Computed values

| Compound | System | Method | Remark | Result |
|---|---|---|---|---|
| a-HfO₂ slab with 6.7 surface OH per nm² | reaction [C6H4FN]H* + Hf(NMe2)4 → [C6H4FN]Hf(NMe2)3* + HNMe2 (Hf(NMe2)4 = tetrakis(dimethylamido)hafnium) at a full inhibitor layer of FC6H4NH2 (bound by FC6H4NH2 + OH* → C6H5NF* + H2O; 3.3 per nm²), less one molecule per cell,, 1.19 nm² surface unit cell | optB88-vdW//r2SCAN+rVV10 | not checked against measurements; one patch of a glass that a learned potential made; other bonds change too | E(adsorbed products) − E(separated reactants) -1.54 eV; reaction energy between isolated reactants and isolated products -1.09 eV |
| O-covered TiN(111) (1 ML O in the sites the next N layer would occupy), 1/3 of the O carrying H | reaction O-H* + Zr(NMe2)4 → O-Zr(NMe2)3* + HNMe2 (with further changes of bonds; Zr(NMe2)4 = tetrakis(dimethylamido)zirconium), 0.93 nm² surface unit cell | rev-vdW-DF2//r2SCAN+rVV10 | not checked against measurements; other bonds change too | reaction energy between isolated reactants and isolated products -3.00 eV |
| bare (110) face of tungsten | reaction HfCl4 → HfCl3* + Cl* at a full inhibitor layer of FC6H4NH2 (bound by FC6H4NH2 → C6H5NF* + ½ H2; 2.7 per nm²), less one molecule per cell,, 1.48 nm² surface unit cell | optB88-vdW//r2SCAN+rVV10 | not checked against measurements | E(adsorbed products) − E(separated reactants) -2.87 eV |
| dried non-crystalline SiO₂ featuring exposed, strained Si sites and free OH groups at an areal density of 1.4 nm⁻² | reaction [C4H9S]* + Ru(EtCp)2 → EtCp* + [C4H9S]Ru(EtCp) (Ru(EtCp)2 = bis(ethylcyclopentadienyl)ruthenium) at a full inhibitor layer of butanethiol (bound by BuSH → C4H9S* + H*; 0.7 per nm²), 1.45 nm² surface unit cell | optB88-vdW//r2SCAN+rVV10 | not checked against measurements; one patch of a glass that a learned potential made; the slab has a lower form | E(adsorbed products) − E(separated reactants) 0.50 eV; reaction energy between isolated reactants and isolated products 2.11 eV |